Mg2ZrIn3 (Cmmm), (110) surface / r²SCAN / γ_surf: 1.0 J/m2
triclinic CaEuNbO6Tb (P-1, no. 2), (11-2)-oriented surface / r²SCAN / γ_surf: 1.2 J/m2
stannite-type Cu2GeS4Zn, (001)-oriented surface / r²SCAN (remark: may be polar) / γ_surf: 1.3 J/m2
rhombohedral Au3Ga7Ho (R-3c, no. 167), (10-10)-oriented surface / r2SCAN+rVV10 / γ_surf: 1.2 J/m2
monoclinic Cs2S3Si (C2/m, no. 12), (001)-oriented surface / r2SCAN+rVV10 / γ_surf: 0.3 J/m2
LaTaON2 (Fmmm), (001) surface / r²SCAN / γ_surf: 1.5 J/m2
tetragonal Fe13Ir3 (P4/mmm, no. 123), (112)-oriented surface / r²SCAN / γ_surf: 2.7 J/m2
Zr2Co2In (P4/mbm), (001) surface / r²SCAN / γ_surf: 1.8 J/m2